Computed values

Calculations on the (110) surface of LuCo2Zn4 [I4/mmm] with r2SCAN yield a vacuum work function of 3.2 eV. Calculations on a (331)-oriented surface of dimanganese phosphide (Mn₂P) [Fm3̄m, #225] with r2SCAN yield a vacuum work function of 3.5 eV. Calculations on the (102) surface of ThMnSiN [P4/nmm] with r2SCAN yield a vacuum work function of 4.0 eV. With r2SCAN, we obtain for a (011)-oriented surface of TcAs₃ [Pnma, #62] a vacuum work function of 5.0 eV. Calculations on the (114) surface of MgAu [I41/amd] with r2SCAN yield a vacuum work function of 4.0 eV. Calculations on a (021)-oriented surface of Fe₅SrP₃ [Cmcm, #63] with r2SCAN yield a vacuum work function of 3.4 eV. With PBEsol, we obtain for the (010) surface of Zr4TaWTc4C5 [Pma2] a vacuum work function of 4.1 eV. Calculations on a (001)-oriented surface of Al₃ZnFe₂ [I4₁22, #98] with r2SCAN yield a vacuum work function of 3.8 eV. Calculations on the (110) surface of orthorhombic CoTe2 [Pnnm] with r2SCAN yield a vacuum work function of 5.1 eV. Calculations on a (110)-oriented surface of CaGeBi₂ [I4̄2d, #122] with r²SCAN+rVV10 yield a vacuum work function of 4.3 eV. With r2SCAN, we obtain for the (20-1) surface of Zr4PtSi4 [C2/m] a vacuum work function of 3.2 eV. With r²SCAN+rVV10, we obtain for a (111)-oriented surface of Sc₄As₃ [P4/nmm, #129] a vacuum work function of 3.7 eV.